Computed values

CuLi [P4/mmm, #123] was studied in MACE-MPA-0 (machine-learned potential), where its cell volume per atom equals 13.0 Å^3/atom.
Within PBEsol, the (110) surface plane of ordered Cd$_{0.5}$Zn$_{0.5}$Te [I$\bar{4}$2d, #122] (11.1 Å thin film) is found to have an average nearest-neighbor distance of 2.639 Å, a slab thickness between the outermost nuclei of 9.485 Å and a shortest interatomic contact of 2.564 Å.
Within PBE, AgAl$_{2}$Cu [P4mm, #99] is found to have a D(E) averaged from about 0.2 eV below to about 0.2 eV above E$_{F}$ of 0.362 states/eV per atom.
S$_{3}$W [P4/ncc, #130] was studied in HSE06@PBE, where its computed min. direct gap equals 1.399 eV.
Within rSCAN, Nb$_\text{Zr}$ in cubic CaO$_{3}$Zr [Pm$\bar{3}$m, #221] (25% Nb doping) (remark: doubtful: the moment doesn't fit the electron count, so bands are partly filled on this k-mesh) is found to have a computed largest eigenvalue gap in the neighborhood of the Fermi level of 3.378 eV and a computed energy gap between occupied and unoccupied states of 0.000 eV.
Within PBEsol, O$_{3}$SSr [P2$_{1}$/m, #11] is found to have a shortest interatomic contact of 1.542 Å.
Within PBEsol, the (100) surface plane of MoSi2-type PdTi$_{2}$ (6.2 Å thin film) is found to have a surface energy of 2.27 J m-2.
BiSb [R3m, #160] was studied in LDA, where its cell volume per atom equals 31.6 Å^3/atom.
The (10-10) surface of FeBC [P63mc] (7.1 Å film) was studied in PBE (remark: doubtful: the cells may differ in a second way, such as a distortion that only some of them made, so their differences needn't come from the stated change), where its surface energy equals 2.00 J m-2.
Within PBEsol, YSc2In2N5 [Immm] is found to have an a of 3.288 Å, a cell length b of 4.674 Å, a cell length c of 16.15 Å, a mass per unit volume of 6.403 g cm⁻³, an average nearest-neighbor distance of 2.276 Å and a shortest interatomic contact of 2.240 Å.
A sheet of Ga2TeSe [Cm] (1 layer) was studied in LDA (remark: doubtful), where its IP equals 5.46 eV.
CoPt$_{3}$Si$_{4}$ [Cm, #8] was studied in PET-OMat-S (machine-learned potential), where its enthalpy of formation equals -0.64 eV/atom.
Within PBEsol, IrO$_{4}$Ru [Cmmm, #65] is found to have a bulk modulus B$_{0}$ of 294 GPa.
As$_{2}$In$_{4}$NSb [Pmm2, #25] was studied in r2SCAN, where its D(E) averaged from about 0.4 eV below to about 0.4 eV above E$_{F}$ equals 0.123 states/eV per atom.
Within PBE, Hg$_{2}$SeTe$_{2}$Zn [I$\bar{4}$m2, #119] is found to have an a of 4.500 Å and a cell length c of 19.15 Å.
A thin film exposing the (0001) face of In (t ≈ 14 Å, outermost In atoms replaced with Ge) was studied in PBEsol (remark: doubtful), where its D(E) averaged from about 0.2 eV below to about 0.2 eV above E$_{F}$ equals 0.519 states/eV per atom.